We ran DFT-r2SCAN on a H<sub>i</sub> center in GaN<sub>2</sub>Ta in P6<sub>3</sub>/mmc, hexagonal (remark: sensitive to the k-mesh) and found that its binding energy for single-H insertion is -0.84 eV.
When interstitial H in Ba6Mg19Al4 in Immm is calculated with DFT-r2SCAN, the binding energy for single-H insertion is 1.02 eV, the relaxation volume Ω<sub>rel</sub> of an interstitial hydrogen atom is -8.8 Å^3 and the change in total cell magnetisation on addition of one hydrogen atom is -0.94 μB.
We ran DFT-r2SCAN on a H<sub>i</sub> center in CdMgTe<sub>2</sub> in I-42d, tetragonal and found that its binding energy for single-H insertion is -1.90 eV, its relaxation volume Ω<sub>rel</sub> of an interstitial hydrogen atom is 1.4 Å^3 and its change in total cell magnetisation on addition of one hydrogen atom is 1 μB.
When a H<sub>i</sub> center in Dy<sub>2</sub>Ge<sub>6</sub>Ni in Cmce, orthorhombic is calculated with DFT-r2SCAN (remark: 4f moments left out), the binding energy for single-H insertion is -0.45 eV, the relaxation volume Ω<sub>rel</sub> of an interstitial hydrogen atom is 1.3 Å^3 and the change in total cell magnetisation on addition of one hydrogen atom is 0.00 μB.
When interstitial H in Ni2P in P-62m is calculated with DFT-r2SCAN, the binding energy for single-H insertion is -1.29 eV and the relaxation volume Ω<sub>rel</sub> of an interstitial hydrogen atom is 5.3 Å^3.
When a H<sub>i</sub> center in B<sub>2</sub>NiW<sub>2</sub> in Immm, orthorhombic is calculated with DFT-r2SCAN, the binding energy for single-H insertion is -1.34 eV, the relaxation volume Ω<sub>rel</sub> of an interstitial hydrogen atom is 2.7 Å^3 and the change in total cell magnetisation on addition of one hydrogen atom is 0.00 μB.
When a H<sub>i</sub> center in BCo<sub>5</sub>NiSc<sub>2</sub> in I4mm, tetragonal is calculated with DFT-r2SCAN, the binding energy for single-H insertion is 0.27 eV, the relaxation volume Ω<sub>rel</sub> of an interstitial hydrogen atom is 1.5 Å^3, the change in total cell magnetisation on addition of one hydrogen atom is -0.86 μB and the loss of net moment upon insertion of a single hydrogen atom is 0.86 μB.
We ran DFT-r2SCAN on interstitial H in Nb4Co3NiSn4 in P-43m (remark: in a cell of 12 atoms) and found that its binding energy for single-H insertion is -0.52 eV and its relaxation volume Ω<sub>rel</sub> of an interstitial hydrogen atom is 2.8 Å^3.
We ran DFT-r2SCAN on a H<sub>i</sub> center in C<sub>6</sub>ScTa<sub>5</sub> in C2/m, monoclinic and found that its binding energy for single-H insertion is -1.71 eV, its relaxation volume Ω<sub>rel</sub> of an interstitial hydrogen atom is 3.2 Å^3 and its change in total cell magnetisation on addition of one hydrogen atom is 0.00 μB.
We ran DFT-r2SCAN on a H<sub>i</sub> center in CrN<sub>4</sub>VZr<sub>2</sub> in R-3m, rhombohedral and found that its binding energy for single-H insertion is -2.12 eV, its relaxation volume Ω<sub>rel</sub> of an interstitial hydrogen atom is 3.0 Å^3 and its change in total cell magnetisation on addition of one hydrogen atom is 0.67 μB.
We ran DFT-r2SCAN on a H<sub>i</sub> center in CaNa<sub>4</sub>Pd<sub>15</sub> in P4/mmm, tetragonal and found that its binding energy for single-H insertion is 0.56 eV and its relaxation volume Ω<sub>rel</sub> of an interstitial hydrogen atom is 2.6 Å^3.
We ran DFT-r2SCAN on a H<sub>i</sub> center in La<sub>6</sub>Pt<sub>4</sub>Sn<sub>3</sub> in I4/mcm, tetragonal and found that its binding energy for single-H insertion is 0.84 eV, its relaxation volume Ω<sub>rel</sub> of an interstitial hydrogen atom is -7.1 Å^3 and its change in total cell magnetisation on addition of one hydrogen atom is 0.00 μB.
When a H<sub>i</sub> center in C<sub>26</sub>Nb<sub>21</sub>Sc<sub>6</sub> in Fm-3m, cubic is calculated with DFT-r2SCAN, the binding energy for single-H insertion is 1.08 eV, the relaxation volume Ω<sub>rel</sub> of an interstitial hydrogen atom is 0.1 Å^3 and the change in total cell magnetisation on addition of one hydrogen atom is 0.00 μB.
When a H<sub>i</sub> center in AgInTe<sub>2</sub> in P-4m2, tetragonal is calculated with r2SCAN+rVV10 (remark: in a cell of 8 atoms, may include the filling of a band), the binding energy for single-H insertion is -1.38 eV.
We ran DFT-r2SCAN on a H<sub>i</sub> center in MgN<sub>2</sub>Si in R-3m, rhombohedral (remark: in a cell of 24 atoms) and found that its binding energy for single-H insertion is -3.99 eV and its relaxation volume Ω<sub>rel</sub> of an interstitial hydrogen atom is 8.2 Å^3.
When a H<sub>i</sub> center in Al<sub>5</sub>Lu<sub>5</sub>MgO<sub>18</sub>Si in P2<sub>1</sub>, monoclinic is calculated with DFT-r2SCAN, the binding energy for single-H insertion is -3.61 eV and the relaxation volume Ω<sub>rel</sub> of an interstitial hydrogen atom is 3.1 Å^3.